{"compound": "Sb2O3", "space_group": "Fd-3m", "method": "DD-RSH-CAM with spin-orbit coupling", "offset of the lowest direct gap above the band gap calculated with DD-RSH-CAM [eV]": 0.12}
{"compound": "Fe3CrO6", "space_group": "Pna21", "method": "r2SCAN+U", "remark": "the magnetic order is undecided", "net spin moment [μB per atom]": 0.00}
{"compound": "NaIr4CdSi4", "space_group": "P4/mmm", "method": "r2SCAN meta-GGA", "heat of formation [eV atom⁻¹]": -0.57}
{"compound": "Au4HgPbP4", "space_group": "P21/m", "method": "r2SCAN+rVV10", "bulk modulus B0 [GPa]": 92}
{"compound": "Cs2SrTa2O7", "space_group": "I4/mmm", "method": "r2SCAN+rVV10", "cell volume per atom [Å³ per atom]": 15.9}
{"compound": "MgAgSb", "space_group": "F-43m", "method": "r2SCAN+rVV10", "mass per unit volume [g/cm3]": 5.79, "energy relative to competing phases [meV/atom]": 48, "energy of cohesion [eV atom⁻¹]": 2.82}
{"compound": "Cs2TiBr6", "space_group": "Fm-3m", "method": "r2SCAN+rVV10", "cell volume per atom [Å³ per atom]": 33.2}
{"compound": "LiNiCuAs", "space_group": "P4/nmm", "method": "GGA-PBE", "net spin moment [μB per atom]": 0.00}